According to B3LYP-D4/C-PCM with no outer waters, [Ta(C6H10NO4)(OH)2(H2O)] in aqueous solution (distorted pentagonal bipyramidal, singlet, ligand bound by 2 alcohol O, 1 amine N and 1 carboxyl O; ligand, in any protonation state: bicinate) has a highest harmonic wavenumber of 3823 cm-1. At the B3LYP-D4/C-PCM with no outer waters level, the monoanion [La(C10H12N2O8)(H2O)3]⁻ in water solution (roughly capped square antiprismatic, singlet, ligand bound by 2 amine N and 4 carboxyl O; ligand, in any protonation state: ethylenediaminetetraacetate) shows a highest harmonic wavenumber of 3821 cm-1. At the B3LYP-D4/C-PCM with no outer waters level, aqueous [WOF2(OH)2]⁻ (distorted trigonal bipyramidal, doublet) shows a highest harmonic wavenumber of 3758 cm-1.